{"compound": "pristine Ru(0001)", "system": "bis(ethylcyclopentadienyl)ruthenium adsorbed on a full inhibitor layer of 1,3-diisopropylimidazol-2-ylidene (bound by IiPr → C9H15N2* + ½ H2; 1.9 per nm²), less one molecule per cell,, in-plane cell area 1.57 nm²", "method": "r2SCAN+rVV10", "d_min(H_molecule–Ru_surface) [Å]": 1.80, "shortest Ru(molecule)–Ru(surface) distance [Å]": 2.43, "precursor Ru height relative to the top of the undisturbed layer (highest heavy atom) [Å]": -2.0, "Bader net charge of the adsorbate [e]": -0.34}